Simulation summary

compound, space group, case, functional, remark, WF [eV]
AlPt2Y, P63/mmc, "(11-20) slab, film 10.8 angstroms in thickness", r²SCAN, -, 3.95
Y2MnGa3, P63/mmc, "(10-10) surface, 4.8 Å film", GGA-PBEsol, -, 3.07
Ag4Cu5, -, "(001) film, about 12 Å thick ({531} on the underlying cubic axes), with Al for the outermost Ag", HSE06, -, 4.27
AsSr2, I4/mmm, "(100) slab, film 11.9 angstroms in thickness", optB88-vdW, -, 2.61
Ge2Te3, R-3m, "(11-20) surface, 8.1 Å film", GGA-PBEsol, -, 4.82
Ag3Pd, -, "(100) thin film, film thickness ca. 12 Å, {0001} surface in the underlying hexagonal setting, Au substitution at the outermost Ag positions", GGA-PBEsol, -, 5.21
YbFe2, P63/mmc, "(10-10) surface, 4.3 Å film", r²SCAN, -, 2.83
CoNi2W, I4/mmm, "(100) slab, film 7.0 angstroms in thickness", r²SCAN, "doubtful: the cells may be in different spin or electronic states, so their differences needn't come from the stated change", 4.89
FeHf4Si, P4/mcc, "(101) slab, film 8.2 angstroms in thickness", GGA-PBEsol, -, 3.88
Pd7Sc3, C2/m, "(100) slab, film 14.1 angstroms in thickness", GGA-PBEsol, -, 3.74
LiZrSe2, -, "(11-20) film, about 11 Å thick, with S for the outermost Se", HSE06, -, 3.87
NbInS2, P-6m2, "(11-20) surface, 9.8 Å film", r²SCAN, -, 4.26